First-principles data

Calculations on the reaction B-O + NH3 → B-NH2 + H-O of one molecule with one B-O bond in BSG oxide with a 4:15 B-to-Si atomic ratio (simulation cell Si30B8O72) (at one 1.36 Å bond between the attacked B (bonded to 3 O) and the leaving O (bonded to 1 B and 1 Si, bond angle 141°), selected for its low transition state) with transition-state theory on r2SCAN+rVV10 (remark: not checked against measurements; the glass is a bond-switching model; no tunnelling or back reaction) yield a log10(A/s⁻¹) at 900 °C (ZPE term included in A) of 13.4.

Calculations on the reaction Si-C + HBr → Si-Br + H-C of one molecule with one Si-C bond in hydrogenated amorphous silicon carbonitride (a-SiCN:H, 39 at.% H, Si36N22C28H54 cell) (single site chosen for a low-energy transition state: bond length 1.92 Å, Si under attack with 2 N and 2 C neighbors, departing C with 1 H and 3 Si neighbors and angles to the bond of 93°, 102° and 146°) with transition-state theory on r2SCAN+rVV10 (remark: not checked against measurements; the glass is a bond-switching model; the highest of 2 saddles; no tunnelling or back reaction) yield a log10(A/s⁻¹) at 25 °C (ZPE term included in A) of 13.5, a log₁₀ k (k in s⁻¹, from the reactant complex, 400 °C) of 10.6, a log10 of the reaction rate per bond in s⁻¹ at 400 °C, in equilibrium with the gas at 1 bar of 7.3, a log10(A/s⁻¹) at 400 °C (ZPE term included in A) of 13.0, a log₁₀ k (k in s⁻¹, from the reactant complex, 900 °C) of 11.5 and a log10 of the reaction rate per bond in s⁻¹ at 900 °C, in equilibrium with the gas at 1 bar of 6.8.

Calculations on the reaction Si-H + NH3 → Si-NH2 + H2 of one molecule with one Si-H bond in amorphous hydrogenated silicon carbide (a-SiC:H) containing 42 at.% hydrogen (Si40C44H60 model) (r(Si–H) = 1.5 Å, one bond selected for low ETS, attacked Si CN = 1 (H) + 3 (C), leaving H CN = 1 (Si)) with transition-state theory on r2SCAN+rVV10 (remark: not checked against measurements; the glass is a bond-switching model; other bonds change too; rough, as the saddle's unstable mode wasn't resolved; no tunnelling or back reaction) yield a log10(A/s⁻¹) at 900 °C (ZPE term included in A) of 10.9.

Calculations on the reaction Si-N + HF → Si-F + H-N of one molecule with one Si-N bond in amorphous SiBCN with 8% H (modelled as Si28B24N54C8H10) (at one 1.83 Å bond picked for a low product, with the attacked Si bonded to 3 N and 1 C, and the leaving N to 1 B and 2 Si at angles of 97° and 127° to the bond) with transition-state theory on r2SCAN+rVV10 (remark: not checked against measurements; the glass is a bond-switching model; no tunnelling or back reaction) yield a log10(A/s⁻¹) at 25 °C (ZPE term included in A) of 13.8, a log10(A/s⁻¹) at 400 °C (ZPE term included in A) of 13.0 and a log10(A/s⁻¹) at 900 °C (ZPE term included in A) of 12.8.

With transition-state theory on r2SCAN+rVV10, we obtain for the reaction Si-Si + HF → Si-F + H-Si of one molecule with one Si-Si bond in a-Si:H with C_H = 10 at.% (simulation cell: H12Si108) (reaction at one typical bond 2.37 Å long, with 4 Si around the attacked silicon and 4 Si around the outgoing one, whose remaining bonds lie 90°, 96° and 116° from the reacting bond) (remark: not checked against measurements; a learned potential made the glass; the highest of 2 saddles; no tunnelling or back reaction) a log10(A/s⁻¹) at 25 °C (ZPE term included in A) of 14.8, a log₁₀ k (k in s⁻¹, from the reactant complex, 400 °C) of 11.3, a log10(A/s⁻¹) at 400 °C (ZPE term included in A) of 13.9, a log₁₀ k (k in s⁻¹, from the reactant complex, 900 °C) of 12.2 and a log10(A/s⁻¹) at 900 °C (ZPE term included in A) of 13.6.

Calculations on the reaction Si-O + H2S → Si-SH + H-O of one molecule with one Si-O bond in amorphous SiO2 (at one 1.62 Å bond picked as typical, with the attacked Si bonded to 4 O, and the leaving O to 2 Si at an angle of 142° to the bond) with transition-state theory on r2SCAN+rVV10 (remark: not checked against measurements; a learned potential made the glass; no tunnelling or back reaction) yield a log10(A/s⁻¹) at 25 °C (ZPE term included in A) of 12.7, a log₁₀ k (k in s⁻¹, from the reactant complex, 400 °C) of -5.6, a log10 of the reaction rate per bond in s⁻¹ at 400 °C, in equilibrium with the gas at 1 bar of -10.6, a log10(A/s⁻¹) at 400 °C (ZPE term included in A) of 12.1, a log₁₀ k (k in s⁻¹, from the reactant complex, 900 °C) of 1.8 and a log10 of the reaction rate per bond in s⁻¹ at 900 °C, in equilibrium with the gas at 1 bar of -3.8.

With transition-state theory on r2SCAN+rVV10, we obtain for the reaction Si-O + HCl → Si-Cl + H-O of one molecule with one Si-O bond in organosilicate glass (SiCOH) with two methyl groups to three Si (modelled as Si27C18O45H54) (at one 1.64 Å bond picked for a low product, with the attacked Si bonded to 3 O and 1 C, and the leaving O to 2 Si at an angle of 140° to the bond) (remark: not checked against measurements; the glass is a bond-switching model; rough, as the saddle's unstable mode wasn't resolved; no tunnelling or back reaction) a log10(A/s⁻¹) at 25 °C (ZPE term included in A) of 10.9, a log₁₀ k (k in s⁻¹, from the reactant complex, 400 °C) of 2.3, a log10 of the reaction rate per bond in s⁻¹ at 400 °C, in equilibrium with the gas at 1 bar of -3.1, a log10(A/s⁻¹) at 400 °C (ZPE term included in A) of 11.4, a log₁₀ k (k in s⁻¹, from the reactant complex, 900 °C) of 6.3 and a log10 of the reaction rate per bond in s⁻¹ at 900 °C, in equilibrium with the gas at 1 bar of 0.5.

With transition-state theory on r2SCAN+rVV10, we obtain for the reaction Ge-O + H2O → Ge-OH + H-O of one molecule with one Ge-O bond in amorphous GeO2 (at one 1.75 Å bond picked as typical, with the attacked Ge bonded to 4 O, and the leaving O to 2 Ge at an angle of 122° to the bond) (remark: not checked against measurements; a learned potential made the glass; other bonds change too; includes the molecule's move from another atom, where it may react more easily; the attacked bond doesn't fully break; no tunnelling or back reaction) a log10(A/s⁻¹) at 25 °C (ZPE term included in A) of 15.1, a log₁₀ k (k in s⁻¹, from the reactant complex, 400 °C) of 3.8, a log10(A/s⁻¹) at 400 °C (ZPE term included in A) of 14.0, a log₁₀ k (k in s⁻¹, from the reactant complex, 900 °C) of 7.8 and a log10(A/s⁻¹) at 900 °C (ZPE term included in A) of 13.6.

With transition-state theory on r2SCAN+rVV10, we obtain for the reaction Sr-O + H2O → Sr-OH + H-O of one molecule with one Sr-O bond in amorphous-phase SrTiO3 (at one 2.41 Å bond picked for a low product, with the attacked Sr bonded to 7 O, and the leaving O to 1 Ti and 3 Sr at angles of 98°, 112° and 116° to the bond) (remark: not checked against measurements; a learned potential made the glass; other bonds change too; the attacked bond doesn't fully break; no tunnelling or back reaction) a log10(A/s⁻¹) at 25 °C (ZPE term included in A) of 13.4, a log10(A/s⁻¹) at 400 °C (ZPE term included in A) of 13.1 and a log10(A/s⁻¹) at 900 °C (ZPE term included in A) of 13.1.

With transition-state theory on r2SCAN+rVV10, we obtain for the reaction Mg-O + H2O → Mg-OH + H-O of one molecule with one Mg-O bond in amorphous-phase MgAl2O4 (attack at Mg in 5-fold O coordination, breaking a typical 2.08 Å bond to O, which has 1 Al and 3 Mg nearest neighbors and bond angles of 89°, 109° and 128° with that bond) (remark: not checked against measurements; a learned potential made the glass; other bonds change too; includes the molecule's move from another atom, where it may react more easily; no tunnelling or back reaction) a log10(A/s⁻¹) at 25 °C (ZPE term included in A) of 14.6, a log10(A/s⁻¹) at 400 °C (ZPE term included in A) of 13.7 and a log10(A/s⁻¹) at 900 °C (ZPE term included in A) of 13.4.

Calculations on the reaction Si-O + H2O → Si-OH + H-O of one molecule with one Si-O bond in organosilicate glass (SiCOH) with 25% of its bridges as Si-CH2-Si (Si32C16O48H32 model) (attack on Si bonded to 2 O and 2 C, cleaving one typical 1.64 Å bond to O that bridges 2 Si at 131°) with transition-state theory on r2SCAN+rVV10 (remark: not checked against measurements; the glass is a bond-switching model; the highest of 2 saddles; rough, as the saddle's unstable mode wasn't resolved; no tunnelling or back reaction) yield a log10(A/s⁻¹) at 900 °C (ZPE term included in A) of 12.2.

Calculations on the reaction Si-O + HF → Si-F + H-O of one molecule with one Si-O bond in fluorinated silica glass (SiOF) at 7 at.% F (simulated as Si36F8O68) (single typical site: bond length 1.63 Å, Si under attack with 4 O neighbors, departing O with 2 Si neighbors and a bond angle of 130°) with transition-state theory on r2SCAN+rVV10 (remark: not checked against measurements; the glass is a bond-switching model; no tunnelling or back reaction) yield a log10(A/s⁻¹) at 900 °C (ZPE term included in A) of 13.1.

With transition-state theory on r2SCAN+rVV10, we obtain for the reaction Si-O + H2O → Si-OH + H-O of one molecule with one Si-O bond in amorphous SiOₓ with x = 1.5 (modelled as Si44O66) (at one 1.6 Å bond picked as typical, with the attacked Si bonded to 4 O, and the leaving O to 2 Si at an angle of 156° to the bond) (remark: not checked against measurements; the glass is a bond-switching model; the attacked bond doesn't fully break; a higher saddle may lie on the way; no tunnelling or back reaction) a log10(A/s⁻¹) at 25 °C (ZPE term included in A) of 14.8, a log₁₀ k (k in s⁻¹, from the reactant complex, 400 °C) of 4.1, a log10 of the reaction rate per bond in s⁻¹ at 400 °C, in equilibrium with the gas at 1 bar of -5.0, a log10(A/s⁻¹) at 400 °C (ZPE term included in A) of 13.8, a log₁₀ k (k in s⁻¹, from the reactant complex, 900 °C) of 8.0 and a log10 of the reaction rate per bond in s⁻¹ at 900 °C, in equilibrium with the gas at 1 bar of -0.7.

Calculations on the reaction Ti-O + NH3 → Ti-NH2 + H-O of one molecule with one Ti-O bond in amorphous-phase TiO2 (breaking one 1.78 Å bond, chosen for its low saddle-point energy, between an attacked Ti with 5 O ligands and a leaving O linking 2 Ti at an angle of 131°) with transition-state theory on r2SCAN+rVV10 (remark: not checked against measurements; a learned potential made the glass; other bonds change too; the attacked bond doesn't fully break; no tunnelling or back reaction) yield a log10(A/s⁻¹) at 25 °C (ZPE term included in A) of 14.8, a log10(A/s⁻¹) at 400 °C (ZPE term included in A) of 13.5 and a log10(A/s⁻¹) at 900 °C (ZPE term included in A) of 13.1.

Calculations on the reaction Si-N + H2 → Si-H + H-N of one molecule with one Si-N bond in SiOCN (amorphous, 11 at% H, model formula Si40O40N18C10H14) (for a single 1.75 Å bond selected for a low-lying final state, target Si attached to 2 O and 2 N, leaving N 3-fold coordinated by Si at 125° and 126° to the bond) with transition-state theory on r2SCAN+rVV10 (remark: not checked against measurements; the glass is a bond-switching model; no tunnelling or back reaction) yield a log10(A/s⁻¹) at 900 °C (ZPE term included in A) of 9.0.

With transition-state theory on r2SCAN+rVV10, we obtain for the reaction P=O + H2O → P(OH)-OH of one molecule with one P=O bond in borophosphosilicate glass with three B and two P to 14 Si (modelled as Si28B6P4O75) (at one 1.46 Å bond picked for a low product, with the attacked P bonded to 4 O, and the double bond's O to 1 P) (remark: not checked against measurements; the glass is a bond-switching model; other bonds change too; includes the molecule's move from another atom, where it may react more easily; no tunnelling or back reaction) a log10(A/s⁻¹) at 25 °C (ZPE term included in A) of 14.8, a log₁₀ k (k in s⁻¹, from the reactant complex, 400 °C) of -4.3, a log10(A/s⁻¹) at 400 °C (ZPE term included in A) of 14.0, a log₁₀ k (k in s⁻¹, from the reactant complex, 900 °C) of 3.3 and a log10(A/s⁻¹) at 900 °C (ZPE term included in A) of 13.8.